compound  case  functional  remark  result
adsorbate-free α-Al2O3(1-102)  etch step HCl(g) → Cl (on 1 Al) + H (on 1 O) (HCl splitting its H-Cl bond, starting over Al and O), 1.22 nm² surface cell  HSE06-D3(BJ)//r2SCAN+rVV10  not checked against measurements  initial-state adsorption energy E_ads (negative values indicate binding) -0.56 eV; E(product) − E(separated reactants) -2.06 eV
Cl-covered Si0.75Ge0.25(001)-2×1, coherently strained to Si (−1.0% in-plane strain)  reaction GeH4(g) + Cl* → H* + GeH3Cl(g) (exchange with a surface group; the two bonds swap partners) at a surface Si atom, 2.36 nm² surface cell  ωB97M-V//r2SCAN+rVV10  not checked against measurements; one random arrangement of the alloy  binding energy before reaction (negative if bound) -0.14 eV; reaction energy with both reactants and products at infinite separation 0.24 eV; reaction energy ΔE, separated reactants → adsorbed products (before desorption) 0.03 eV; energy required to desorb the gaseous product 0.20 eV
hydroxylated (101) surface of α-cristobalite SiO2 with 4.9 single silanol groups nm⁻²  etch step H(g) → H (on its neighbour O), with none of the surface's bonds parted (the first reaction of H• near the Si-O back bond of (*O)2(*S)SiF; S in place of one of the site's O neighbours), 1.63 nm² surface cell  rev-vdW-DF2//r2SCAN+rVV10  not checked against measurements  initial-state adsorption energy E_ads (negative values indicate binding) -0.08 eV; E(product) − E(separated reactants) 0.52 eV
clean Ge(001) 2×1  reaction AsH3(g) → AsH2* + H* (dissociative adsorption; AsH2 goes to the Si atom and H to the Ge atom) at the two atoms of one dimer (bare Ge and bare Si), 2.56 nm² surface cell  RPBE//r2SCAN+rVV10  not checked against measurements  binding energy before reaction (negative if bound) -0.31 eV; energy of the product relative to the separated reactants -1.25 eV
clean Si(001)-(2×1) under −3.0% biaxial strain  reaction Si2H6(g) → Si2H5* + H* (dissociative adsorption) at the two atoms of one dimer (bare Si and bare Si), 2.22 nm² surface cell  RPBE//r2SCAN+rVV10  not checked against measurements  binding energy before reaction (negative if bound) 0.12 eV; energy of the product relative to the separated reactants -1.59 eV
β-Si3N4(0001) with 6.0 NH2 and 6.0 NH per nm²  reaction N-Hf(NEtMe)3* + NH3 → N-Hf(NH2)(NEtMe)2* + HNEtMe (co-reactant's ligand exchange; following N-H* + Hf(NEtMe)4 → N-Hf(NEtMe)3* + HNEtMe; the grafted Hf is bonded to one NH and one NH2 of the surface), 1.50 nm² cell  rev-vdW-DF2//r2SCAN+rVV10  not checked against measurements  binding energy before reaction (negative if bound) -0.64 eV; reaction energy with both reactants and products at infinite separation 0.06 eV; energy change from the separated reactants to the separated products, at the energetically preferred site found -0.13 eV; reaction energy ΔE, separated reactants → adsorbed products (before desorption) 0.05 eV; energy required to desorb the gaseous product 0.00 eV
Cl-covered Si(001)-2×1, with one C atom just under the site  reaction H(g) + Cl* → HCl(g) (abstraction by a radical) at a surface Si atom, 2.36 nm² cell  r2SCAN+rVV10  not checked against measurements  binding energy before reaction (negative if bound) -0.07 eV; reaction energy with both reactants and products at infinite separation -0.37 eV; reaction energy ΔE, separated reactants → adsorbed products (before desorption) -0.59 eV; energy required to desorb the gaseous product 0.22 eV
OH-covered a-HfO2 with 6.7 OH nm⁻²  reaction O-H* + HfCl4 → O-HfCl3* + HCl (first ligand exchange), 1.19 nm² surface cell  r2SCAN+rVV10  not checked against measurements; one patch of a glass that a learned potential made  binding energy before reaction (negative if bound) -2.85 eV; reaction energy with both reactants and products at infinite separation -1.53 eV; reaction energy ΔE, separated reactants → adsorbed products (before desorption) -1.87 eV; energy required to desorb the gaseous product 0.34 eV
hydroxylated (-111) surface of monoclinic ZrO2, bearing 4.5 bridging OH groups per square nanometre  reaction O-H* + SiH(NMe2)3 → O-SiH(NMe2)2* + HNMe2 (first ligand exchange), 1.33 nm² surface cell  r2SCAN+rVV10  not checked against measurements; a more strongly bound state lies off this path  binding energy before reaction (negative if bound) -1.08 eV
clean GaN(10-10) surface with one substitutional aluminum atom at the nearest like top-layer site not directly bonded to the reacting site  reaction NH3(g) → NH2* + H* (dissociative adsorption; NH2 goes to the Ga atom and H to the N atom) at two bonded surface atoms (bare Ga and bare N), 1.32 nm² surface cell  RPBE//r2SCAN+rVV10  not checked against measurements; the adsorbed state is at another site  binding energy before reaction (negative if bound) -1.41 eV
clean Ge(001)-2×1, strained by −3.0% in its plane  reaction AsH3(g) → AsH2* + H* (dissociative adsorption) at the two atoms of one dimer (bare Ge and bare Ge), 2.41 nm² cell  r2SCAN+rVV10  not checked against measurements  binding energy before reaction (negative if bound) -0.83 eV; energy of the product relative to the separated reactants -1.73 eV
H-covered InN(0001)-(2×2) surface with N adatoms  reaction H(g) + H* → H2(g) (abstraction by a radical) at a surface N adatom, 1.30 nm² surface cell  rev-vdW-DF2//r2SCAN+rVV10  not checked against measurements  binding energy before reaction (negative if bound) -0.08 eV; reaction energy with both reactants and products at infinite separation -0.03 eV; reaction energy ΔE, separated reactants → adsorbed products (before desorption) -0.09 eV; energy required to desorb the gaseous product 0.06 eV
GaP(001)-(2×2), H-covered  reaction SiH4(g) + H* → SiH3* + H2(g) (exchange with a surface group; the molecule's H atom bonds to the surface group's H atom, and the rest of the molecule stays on the surface) at a surface P atom, one hydrogen atom per dimer, 1.18 nm² surface cell  rev-vdW-DF2//r2SCAN+rVV10  not checked against measurements  binding energy before reaction (negative if bound) -0.24 eV; reaction energy with both reactants and products at infinite separation 0.29 eV; reaction energy ΔE, separated reactants → adsorbed products (before desorption) 0.25 eV; energy required to desorb the gaseous product 0.04 eV
bare Ru(0001)  reaction HfCl4 → HfCl3* + Cl* (dissociative adsorption), 1.01 nm² cell  r2SCAN+rVV10  not checked against measurements  binding energy before reaction (negative if bound) -2.91 eV; energy of the product relative to the separated reactants -2.90 eV; reaction energy for the lowest-energy site found, from separated reactants to product -2.97 eV
ZnF2 (110)  ligand transfer F* + SiCl2(CH3)2 → Cl* + SiFCl(CH3)2, which hands Cl to a top Zn atom (originally bonded to 5 F), 1.65 nm² surface cell  rev-vdW-DF2//r2SCAN+rVV10  not checked against measurements  initial-state adsorption energy E_ads (negative values indicate binding) -0.91 eV; energy of the separated products relative to the separated reactants -0.71 eV; reaction energy before product desorption, relative to the separated reactants -0.78 eV; E_des(product) 0.07 eV
hydroxylated β-Ga2O3(010), with 5.8 terminal OH and 5.8 bridging OH per nm²  reaction O-H* + InCl3 → O-InCl2* + HCl (first ligand exchange), 1.37 nm² cell  ωB97M-V//r2SCAN+rVV10  not checked against measurements  binding energy before reaction (negative if bound) -2.25 eV; reaction energy with both reactants and products at infinite separation 0.08 eV; energy change from the separated reactants to the separated products, at the energetically preferred site found -1.59 eV
clean (010) facet of NiSi (space group No. 62, Pnma setting, b shortest)  etch step CH3F(g) → CH3 (on 2 Ni) + F (on 1 Si) (CH3F breaking its C-F bond), 1.13 nm² surface cell  rev-vdW-DF2//r2SCAN+rVV10  not checked against measurements; the surface is metastable, as it has a lower form  initial-state adsorption energy E_ads (negative values indicate binding) -0.22 eV; E(product) − E(separated reactants) -1.95 eV
Si(001)-(2×1):H surface, apart from the reacting sites  reaction SiH2Cl2(g) → SiH2Cl* + Cl* (dissociative adsorption; SiH2Cl goes to the Sn atom and Cl to the Si atom) at the two atoms of one dimer (bare Si and bare Sn), 2.36 nm² surface cell  rev-vdW-DF2//r2SCAN+rVV10  not checked against measurements  binding energy before reaction (negative if bound) -0.41 eV; energy of the product relative to the separated reactants -1.58 eV
clean AlN(000-1) 2x2, Al adatom model  reaction SiH4(g) → SiH3* + H* (dissociative adsorption; SiH3 goes to the Al adatom and H to the N rest atom) at an adatom and the nearest rest atom (bare Al and bare N), 1.00 nm² surface cell  rev-vdW-DF2//r2SCAN+rVV10  not checked against measurements  binding energy before reaction (negative if bound) -0.55 eV; energy of the product relative to the separated reactants -2.46 eV; reaction energy for the lowest-energy site found, from separated reactants to product -2.85 eV
adsorbate-free GaAs(110)  reaction PH3(g) → PH2* + H* (dissociative adsorption; PH2 goes to the Ga atom and H to the As atom) at two top atoms that surface each other across a trough (bare Ga and bare As), 1.35 nm² surface cell  rev-vdW-DF2//r2SCAN+rVV10  not checked against measurements  binding energy before reaction (negative if bound) -0.65 eV; energy of the product relative to the separated reactants -0.16 eV
SrTiO3(001) (tetragonal phase, TiO2 termination, no adsorbates)  etch step Cl2(g) → Cl (on 1 O and 1 Ti) + Cl (on 1 Ti) (Cl2 breaking its Cl-Cl bond), 1.21 nm² surface cell  rev-vdW-DF2//r2SCAN+rVV10  not checked against measurements  initial-state adsorption energy E_ads (negative values indicate binding) -0.60 eV; E(product) − E(separated reactants) -0.95 eV
free sheet of graphene  etch step O3(g) → O (on 2 C) + O2 (near the surface, with no covalent bond to it) (O3 breaking its O-O bond), 1.30 nm² cell  r2SCAN+rVV10  not checked against measurements; its electronic state is in doubt  initial-state adsorption energy E_ads (negative values indicate binding) -0.40 eV; E(product) − E(separated reactants) -0.89 eV